Computed values

Si6C5Ge (P-4m2, No. 115); OFR2 (remark: doubtful: the cell's symmetry or starting geometry may have kept it from a lower structure); density of states within about 0.4 eV of the Fermi energy 0.120 states/eV per atom